Calculated properties

ordered RbAuSe1.5S0.5 (Amm2) was studied in r2SCAN+rVV10 (remark: doubtful: it includes the strain energy of another functional's geometry), where its mixing energy relative to RbAuS2 and RbAuSe2 in the P4/mbm structure equals 3.758 meV/atom.